Calculated properties

Compound & Space group & Method & Remark & Result \\
\hline
Si$_{2}$H$_{2}$Cl$_{4}$ & No. 14 & rVV10 & without LO-TO splitting & top optical phonon 2212 cm-1 \\
Mg$_{3}$ZnSeS$_{2}$Te & No. 42 & MS-PBEl & doubtful: it includes the strain energy of another functional's geometry & energy relative to the Pmm2 order with 57% unlike pairs -12.60 meV/atom \\